First-principles data

With GGA-PBEsol, we obtain for NaLuTe2 in R-3m, rhombohedral an average electron effective mass of 0.41 m_e.
With TASK, we obtain for SrAl2C2 in P-3m1, trigonal an average electron effective mass of 0.35 m_e.
Calculations on Pb2CdSe2Te in P-3m1, trigonal with DFT-LDA (remark: doubtful: the gap is so narrow that the bands may be inverted) yield an average electron effective mass of 0.20 m_e.
Calculations on In5GaSb6 in P31m, trigonal with AK13 (remark: doubtful: the gap is so narrow that the bands may be inverted) yield an average electron effective mass of 0.02 m_e.
Calculations on InScMo2O8 in P-3m1, trigonal with DFT-LDA (remark: doubtful) yield an average electron effective mass of 1.30 m_e.
Calculations on CuHg2AlTe4 in I-42m, tetragonal with HLE17 yield an average electron effective mass of 0.07 m_e.
With r2SCAN+D3(BJ), we obtain for BaSr4N2Te2 in C2/m, monoclinic an average electron effective mass of 0.69 m_e.
Calculations on Si2STe3 in Cm, monoclinic with SCAN+rVV10 yield an average electron effective mass of 0.52 m_e.